Calculated properties

We ran HSE06 on r2SCAN geometries (VASP) on Sn_N at the (111) intrinsic stacking fault in AlN (aluminium nitride) (space group F-43m) (net charge -1 e) (remark: not checked against measurements; uncertain by about 0.02 eV from the potential step across the fault) and found that its segregation energy (on the site nearest the fault plane, negative if bound, from the side of the polar fault on which the guest's energy is lower) is 0.620 eV and its segregation energy (on the lowest site near the fault, negative if bound, from the side of the polar fault on which the guest's energy is lower) is 0.160 eV.
When Si_Ga at the (111) intrinsic stacking fault in GaAs (gallium monoarsenide) (space group F-43m) (net charge +1 e) is calculated with HSE06 on r2SCAN geometries (VASP) (remark: not checked against measurements; uncertain by about 0.005 eV from the potential step across the fault), the segregation energy (on the site nearest the fault plane, negative if bound, from the side of the polar fault on which the guest's energy is lower) is -0.004 eV and the segregation energy (on the lowest site near the fault, negative if bound, from the side of the polar fault on which the guest's energy is lower) is -0.013 eV.